Computed values

harmonic transition-state theory on r2SCAN+rVV10//rev-vdW-DF2 run on the reaction cyclo[CCCH2CHCHCHCH2CH]* → cyclo[CCCH2CHCHCCH2CH]* + H* on Rh(111) (remark: the same calculation in rev-vdW-DF2 missed its lab check on barriers; the slab's lower magnetic state isn't used) finished: log10 of the forward rate constant in s⁻¹ (200 °C) = 8.0, log10 of the forward rate constant in s⁻¹ (300 °C) = 8.9, log10 of the forward rate constant in s⁻¹ (400 °C) = 9.5, log10 of the backward rate constant in s⁻¹ (300 °C, per site at unit coverages) = 6.8
harmonic transition-state theory on r2SCAN+rVV10//rev-vdW-DF2 run on conversion of surface-bound cyclo[C(CH2CH3)(O)CHCHCHCH] to cyclo[C(CH2CH3)(O)CCHCHCH] by O adatoms, with OH* as co-product, on Ru(10-15) (remark: the same calculation in rev-vdW-DF2 missed its lab check on barriers) finished: log10 of the forward rate constant in s⁻¹ (200 °C, per site at unit coverages) = -2.1, log10 of the forward rate constant in s⁻¹ (300 °C, per site at unit coverages) = 0.6, log10 of the forward rate constant in s⁻¹ (400 °C, per site at unit coverages) = 2.4, log10 of the backward rate constant in s⁻¹ (300 °C, per site at unit coverages) = 2.1
harmonic transition-state theory on rev-vdW-DF2 run on CH3N(CH2)CH3* dissociation to CH3N(CH2)CH2* + H* at the (110) surface of molybdenum (remark: this method missed its lab check on barriers) finished: log10 of the forward rate constant in s⁻¹ (200 °C) = 7.5, log10 of the forward rate constant in s⁻¹ (300 °C) = 8.4, log10 of the forward rate constant in s⁻¹ (400 °C) = 9.1, log10 of the backward rate constant in s⁻¹ (300 °C, per site at unit coverages) = 2.9
harmonic transition-state theory on rev-vdW-DF2 run on Ir(PF3)3* → Ir(PF3)2* + PF3* on Ir(111) (remark: this method missed its lab check on barriers; no saddle, as the path falls straight to the products) finished: log10 of the forward rate constant in s⁻¹ (200 °C) = 10.9, log10 of the forward rate constant in s⁻¹ (300 °C) = 11.1, log10 of the forward rate constant in s⁻¹ (400 °C) = 11.3, log10 of the backward rate constant in s⁻¹ (300 °C, per site at unit coverages) = 8.6